Calculated properties

Q: What does binary-encounter-Bethe (BEB) theory on Hartree-Fock orbitals with an ωB97M-V threshold give for gaseous LaCp2Br (name: bromobis(cyclopentadienyl)lanthanum) (remark: not checked against measurements)?
A: The Maxwellian electron-impact ionization rate coefficient at Te = 2 eV is 1.4e-15 m³/s, the Maxwellian electron-impact ionization rate coefficient at Te = 3 eV is 9.3e-15 m³/s, the Maxwellian electron-impact ionization rate coefficient at Te = 5 eV is 5.1e-14 m³/s and the Maxwellian electron-impact ionization rate coefficient at Te = 10 eV is 2.3e-13 m³/s.

Task: estimate the HSE06 result for near-interface N_O plus H in an a-SiO2/a-InGaZnO4 stack (in the amorphous InGaZnO4, 6.3 Å away from interface 2) (remark: one site in one model; the passivant doesn't stay bonded at the defect; this method missed its lab check).
Answer: isotropic N-14 hyperfine coupling constant of the atom with the largest spin density, charge state +5 46.7 MHz

Q: What does DD-PBE0 on HSE06 geometries give for a scandium–oxygen defect pair (Sc_Si–O_C) in 4H-silicon carbide (4H polytype, charge 0, spin 1/2, on the hexagonal site of C and the quasi-cubic site of Si, about C1 symmetry, nucleus: Si with 3 C at 1.86 to 1.87 Å, with the most spin)?
A: The site spin magnetisation (Voronoi-cell integration) is 0.426 electrons.

Q: What does PBEsol (partly with r2SCAN force constants) + T-matrix give for fluorine in an interstitial position in carbon in Fd-3m (net charge +1 e) (remark: not checked against measurements; from a small supercell, whose images affect the defect strongly; rough, as an atom is too loosely held to be harmonic)?
A: The lowest resonant phonon-scattering frequency, sharp or broad, from the scattering phase shifts is 2.5 THz.

Task: estimate the HSE06 on r2SCAN geometries result for an O atom (bonded to 1 In and 2 Zn; to 1 In and 3 Zn without the defect; 1.75 Å from the defect) at interstitial H (charge +1; as a hydroxyl; nearest metals Zn at 2.3 Å, Zn at 2.5 Å, Zn at 2.5 Å, In at 2.6 Å and Zn at 2.7 Å) in amorphous In-Zn oxide (In:Zn = 1:2) (remark: such values missed their lab check; a learned potential made the glass).
Answer: ¹⁷O C_Q 5.04 MHz

Q: What does optB86b-vdW on r2SCAN geometries give for rhenium diffusion by exchange with a vacancy in ruthenium monosilicide in Pm-3m (on the Si sublattice, in a pair with one Si vacancy) (remark: not checked against measurements; activation energies built on it missed their lab check)?
A: The Em (3D) is 1.87 eV and the E_saddle,max (solute hops) − E_min (solute–vacancy pair) is 1.87 eV.

Task: estimate the PBEsol ΔSCF on r2SCAN+rVV10 geometries result for a C atom (bonded to H, 2 C and Hf) of intact adsorbed HfCp(NMe2)3 on bare β-Ga2O3(010) (coverage 0.73 per nm²) (remark: not checked against measurements; the surface is metastable, as it has a lower form; partly dissociated, with a bond stretched by over 18%; a bond of the surface opens).
Answer: C 1s chemical shift ΔEb against C with H, 2 C and Hf neighbours in HfCp(NMe2)3 vapour -0.52 eV

Task: estimate the r2SCAN+rVV10 result for SiMe3(NHSiMe3) adsorbed on fluorinated bixbyite In2O3(111), with 3.4 bridging F per nm² (coverage 0.56 per nm², intact).
Answer: length of the shortest adsorbate-to-surface N-In bond 2.65 Å, length of the shortest N-H···F H-bond, measured from the adsorbate H atom to the acceptor 2.03 Å, largest Δd(Si-N) on adsorption 0.074 Å, largest Δd(N-H) on adsorption 0.020 Å and largest Δd(Si-C) on adsorption -0.013 Å

Task: estimate the r²SCAN result for a Zn atom (bonded to 4 O; to 5 O without the defect; 2.15 Å from the defect) at an O vacancy (charge +2; the missing O was bonded to 2 Ga and 2 Zn; nearest metals Ga at 1.8 Å, Ga at 2.0 Å, Zn at 2.1 Å, Zn at 2.6 Å and Zn at 3.4 Å) in amorphous Ga-Zn oxide (Ga:Zn = 1:1) (remark: not checked against measurements; a learned potential made the glass; without the cell's charged background, about 0.2 eV higher per unit of positive charge; with the core hole its sign may differ).
Answer: Zn 1s binding energy shift in the initial-state approximation, relative to the Zn mean in the pristine film 0.33 eV and initial-state chemical shift of the Zn 1s XPS binding energy from the same atom's defect-free value 0.41 eV

Task: estimate the ωB97M-V//r2SCAN+rVV10 result for the etch step (*NH)2(*O)SiF + HF(g) → (*NH)(*O)SiF2 + *NH2 (HF breaking the Si-N back bond, with a neighbouring group of the surface as the proton's relay) on amorphous Si2N2O with 1.7 NH2, 3.4 OH and 3.4 NH per nm² (at a site where one Si atom starts bonded to F at 1.59, O at 1.64, N at 1.69, N at 1.71 Å, 1.18 nm² cell) (remark: not checked against measurements; its edge-sharing tetrahedra may be unusually reactive; one patch of a glass that a learned potential made; one site of one small amorphous model; the surface is metastable, as it has a lower form).
Answer: energy of reaction, separated reactants to product -1.29 eV

Q: What does HSE06+rVV10 on r2SCAN+rVV10 geometries give for one cadmium atom on an unsupported 1H-WS2 monolayer with two neighbouring columns of sulfur removed (adsorbed state, 77-atom supercell of the sheet)?
A: The highest occupied molecular orbital (HOMO) energy with respect to the vacuum on the atom's side of the sheet is -5.48 eV and the lowest unoccupied level relative to vacuum on the atom side is -4.43 eV.

Task: estimate the HSE06//r2SCAN+rVV10 result for a single Os adatom on clean α-Al2O3(0001) (remark: the same calculation in r2SCAN+rVV10 missed its lab check on barriers).
Answer: hopping diffusion barrier E_hop along the lowest-barrier direction 0.368 eV